HSE06 run on C-site O near the boundary between SiO₂ and polar-face 4H-SiC, C-face (0001̄) 4H-SiC/a-SiO₂ interface 2, site 0.1 Å into the SiO₂, bonded to 4 Si (remark: one site in one model) finished: total spin magnetization in charge state +2 = 0.00 Bohr magnetons, nearest-neighbour distance of the O atom (O–Si), q = +2 = 1.828 Å, IAO charge of the O atom, charge state +2 = -0.78 e
HSE06 run on near-interface La_Hf in an a-HfO₂/a-InGaZn₄O₇ stack, at a depth of 0.8 Å in amorphous HfO₂ from interface 1, 5-fold coordinated by O (remark: one site in one model) finished: total spin magnetization in charge state +1 = 0.00 Bohr magnetons, nearest-neighbour distance of the La atom (La–O), q = +1 = 2.211 Å, IAO charge of the La atom, charge state +1 = 1.02 e